rev-vdW-DF2 gives adsorbed SiH2Cl2 on Mo(110) (remark: some starts fell apart, so it may be short-lived) a zero-point energy change on adsorption of -0.06 eV, a net Bader charge on the adsorbate of -0.83 e, a work function change on adsorption (one adsorbate per 1.12 nm²) of 0.23 eV and a highest harmonic wavenumber of the adsorbate of 1546 cm-1.

rev-vdW-DF2 gives Si-terminated hexagonal MoSi2(10-11) with adsorbed Si2Cl6 a zero-point energy change on adsorption of 0.02 eV, a net Bader charge on the adsorbate of -0.07 e, a work function change on adsorption (one adsorbate per 1.07 nm²) of -0.12 eV and a highest harmonic wavenumber of the adsorbate of 588 cm-1.

rev-vdW-DF2 predicts that NH3(ads) on the mixed Ni–Si termination of NiSi(010) (unit cell edges b < a < c) has a zero-point energy change on adsorption of 0.11 eV, a net Bader charge on the adsorbate of -0.03 e, a work function change on adsorption (one adsorbate per 1.16 nm²) of -0.79 eV and a highest harmonic wavenumber of the adsorbate of 3377 cm-1.

rev-vdW-DF2 predicts that C6H6 on the Si-terminated (111) surface of C54-phase TiSi2 has a zero-point energy change on adsorption of 0.02 eV, a net Bader charge on the adsorbate of 0.02 e, a work function change on adsorption (one adsorbate per 1.36 nm²) of -0.26 eV and a highest harmonic wavenumber of the adsorbate of 3098 cm-1.

rev-vdW-DF2 predicts that BHCl2 adsorbed on Ru(0001) has a zero-point energy change on adsorption of -0.02 eV, a net Bader charge on the adsorbate of -0.43 e, a work function change on adsorption (one adsorbate per 1.02 nm²) of -0.28 eV and a highest harmonic wavenumber of the adsorbate of 1686 cm-1.

rev-vdW-DF2 gives H2 adsorbed on Si-terminated IrSi(011) (axes b < a < c) a zero-point energy change on adsorption of 0.04 eV, a net Bader charge on the adsorbate of -0.01 e, a work function change on adsorption (one adsorbate per 1.57 nm²) of -0.01 eV and a highest harmonic wavenumber of the adsorbate of 4260 cm-1.

rev-vdW-DF2 gives CH2CHCCH on Al/Ir-terminated IrAl(110) a zero-point energy change on adsorption of 0.06 eV, a net Bader charge on the adsorbate of -1.03 e, a work function change on adsorption (one adsorbate per 1.02 nm²) of -0.65 eV and a highest harmonic wavenumber of the adsorbate of 3038 cm-1.

rev-vdW-DF2 gives SiCl3OC(CH3)(CHC(CH3)(O)) adsorbed on Si-terminated CoSi2(111) (remark: a lower, chelated state may have been missed) a zero-point energy change on adsorption of 0 eV, a net Bader charge on the adsorbate of -1.31 e, a work function change on adsorption (one adsorbate per 1.49 nm²) of -0.40 eV and a highest harmonic wavenumber of the adsorbate of 3071 cm-1.

rev-vdW-DF2 predicts that the adsorbate cyclo[CH(CH3)CH2CH2CH2CH2] on an Al3Sc(111) slab with Al and Sc both in the terminating layer has a zero-point energy change on adsorption of -0.01 eV, a net Bader charge on the adsorbate of -0.10 e, a work function change on adsorption (one adsorbate per 1.16 nm²) of -0.27 eV and a highest harmonic wavenumber of the adsorbate of 2995 cm-1.

rev-vdW-DF2 gives CH4 adsorbed on Ru/Si-terminated CsCl-type RuSi(110) a zero-point energy change on adsorption of 0.02 eV, a net Bader charge on the adsorbate of -0.02 e, a work function change on adsorption (one adsorbate per 0.97 nm²) of -0.09 eV and a highest harmonic wavenumber of the adsorbate of 3055 cm-1.